Hf4TiS6Se4 [P3m1], +1% uniaxial strain along [1-100], other dimensions held by HSE06+D3(BJ) -> calculated electronic band gap 0.88 eV
MgZnO2 [P4/nmm], -1.5% uniaxial strain along [100] by rMS-RPBEl -> calculated electronic band gap 1.99 eV [lab value: Mg0.5Zn0.5O (alloy): band gap 4.5 eV (film)]
Fe3Al [Fm-3m], +2% biaxial strain in the (001) plane by SCAN -> calculated electronic band gap 0.00 eV [lab value: unstrained Fe3Al (Fm-3m): band gap 0 eV (metallic, no gap)]
InVO4 [I41/a] by r2SCAN+D3(BJ)-ATM -> calculated electronic band gap 2.07 eV
Sc5P4As [Immm] by HSE06 -> calculated electronic band gap 0.00 eV
RbCl2 [I4/mmm], on the lattice of CsCl2 by RS-DDH+SOC -> calculated electronic band gap 5.30 eV
InAl2GaBAs5 [Cm] by HSE06 -> calculated electronic band gap 1.27 eV
orthorhombic Mo<sub>2</sub>PtCo [Pmm2] by LDA -> calculated electronic band gap 0.00 eV
rutile HfO<sub>2</sub>, biaxial ε<sub>∥</sub> = -1%, (001) plane by PBEsol -> calculated electronic band gap 3.96 eV [lab value: unstrained HfO2 (phase not stated): band gap 5.8 eV (approximate value)]
cubic LiHfIrGe [F-43m], under +3% shear between [001] and [110] by LAK -> calculated electronic band gap 1.59 eV
rhombohedral InB<sub>3</sub>P<sub>4</sub> [R3m], at a pressure of 10 GPa by HSE06 -> calculated electronic band gap 0.00 eV
orthorhombic Ba<sub>2</sub>MgCd<sub>3</sub>Ge<sub>4</sub> [C222], ε<sub>biax</sub> = +1% in the (001) plane, all other strains zero by r²SCAN -> calculated electronic band gap 0.00 eV